Calculated properties

[r2SCAN] Ir₃Ni₃Ta₂ [Pmmm]: absorption of a small sphere in water (400 to 700 nm) = 7.4 μm²/μm³, absorption of a small sphere in water (700 to 1350 nm) = 2.9 μm²/μm³
[r2SCAN] ordered CuTe₀.₅Se₀.₅ [R3m]: nearest neighbours (Cu–Se) = 2.33 Å, nearest neighbours (Cu–Te) = 2.52 Å
[r2SCAN] NiLa₃C₄ [C2/m]: width of hyperbolic range = 0.00 eV, mean interband ε2 from 800 to 2500 nm = 31
[r2SCAN] Cr2NiRh2 [C2/m]: net magnetic moment = 0.00 μB per atom
[r2SCAN] Sn₆MgCa [P4/mmm]: shear modulus = 13.9 GPa, Young's modulus = 38.1 GPa, Poisson ratio = 0.37, density = 6.17 g/cm³, hydrostatic bulk modulus = 49.5 GPa, universal anisotropy index = 0.26
[r2SCAN] CaRh2Zn3 [P6/mmm]: formation energy = -0.54 eV per atom
[r2SCAN] ordered BaMg₂.₅Zn₁.₅ [Ibam]: formation energy = -0.09 eV per atom
[r2SCAN] Mg4In5Ga [P-1]: permittivity at 633 nm (ε1) = -35, permittivity at 633 nm (ε2) = 22
[r2SCAN] CuNiSbS4 [Imma]: bulk modulus = 86 GPa
[r2SCAN + spin-orbit coupling] gamma-AlBaF₅: r2SCAN gap with the coupling = 8.48 eV
[r2SCAN+rVV10] C12H9Cl3INO [P-1]: formation energy = -0.12 eV per atom
[r2SCAN+rVV10] LuCsGeSe₃ [P2₁/m]: volume = 31.2 Å³ per atom
[r2SCAN] SnPd₆Mn₅ [P2/m]: nearest neighbours (Mn–Pd) = 2.71 Å, nearest neighbours (Pd–Sn) = 2.76 Å
[r2SCAN] Sc3Pd2Al4 [C2/m]: reflectance (450 nm) = 42 %, reflectance (550 nm) = 51 %, reflectance (633 nm) = 57 %, reflectance (650 nm) = 58 %
[r2SCAN] C₉H₁₁AlO₂S [P1̄]: r2SCAN gap without the coupling = 4.00 eV
[r2SCAN] Ga₅Cu [P2₁/m]: formation energy = 0.02 eV per atom